DFT results

| Compound | Symmetry | Theory | Result |
|---|---|---|---|
| ZnGaAlTe4 | I-4, No. 82 | r²SCAN + spin-orbit coupling | valence split off energy 0.83 eV; valence spin splitting 0.00 meV; valence spin splitting coefficient α 0.05 eV Å; conduction spin splitting 0.00 meV; conduction spin splitting coefficient α 0.12 eV Å |
| TlAg3TiSe4 | P-43m | r²SCAN + spin-orbit coupling | valence split off energy 0.050 eV; valence spin splitting 0.00 meV; conduction spin splitting 64 meV; conduction spin splitting coefficient α 0.40 eV Å |
| LaCuSe2 | P2/m, No. 10 | r²SCAN + spin-orbit coupling | valence split off energy 0.16 eV; valence spin splitting 0.00 meV; valence spin splitting coefficient α 0.00 eV Å; conduction spin splitting 0.00 meV; conduction spin splitting coefficient α 0.00 eV Å |
| Li3GaAs2 | Ibam | r²SCAN + spin-orbit coupling | valence split off energy 0.28 eV; valence spin splitting 0.00 meV; valence spin splitting coefficient α 0.00 eV Å; conduction spin splitting 0.00 meV; conduction spin splitting coefficient α 0.00 eV Å |
| ZnSnAsP | I2_12_12_1, No. 24 | r²SCAN + spin-orbit coupling | valence split off energy 0.20 eV; valence spin splitting 0.00 meV; valence spin splitting coefficient α 0.07 eV Å; conduction spin splitting 0.00 meV; conduction spin splitting coefficient α 0.07 eV Å |
| SrCa3O4 | Pm-3m, No. 221 | r²SCAN + spin-orbit coupling | valence split off energy 0.10 eV; valence spin splitting 0.00 meV; valence spin splitting coefficient α 0.00 eV Å; conduction split off energy 0.004 eV; conduction spin splitting 0.00 meV |
| BeGeAs2 | I-42d, No. 122 | r²SCAN + spin-orbit coupling | valence split off energy 0.31 eV; valence spin splitting 0.00 meV; valence spin splitting coefficient α 0.06 eV Å; conduction spin splitting 1 meV |
| Rb3IrF6 | C2/m, No. 12 | r²SCAN + spin-orbit coupling | valence split off energy 0.75 eV; valence spin splitting 0.00 meV; valence spin splitting coefficient α 0.00 eV Å; conduction spin splitting 0.00 meV; conduction spin splitting coefficient α 0.00 eV Å |